ordered Ga0.875Al0.125As (space group #216), Hf at the Ga position (HfGa), an ordered alloy, on the 24g site with 4 As neighbours at a mean 2.46 Å | DD-RSH-CAM | Hf–As nearest-neighbour bond length for charge +1 2.58 Å | Δr(Hf) from the lattice site, q = +1 0.09 Å | Hf–As nearest-neighbour bond length for charge 0 2.56 Å | Δr(Hf) from the lattice site, q = 0 0.04 Å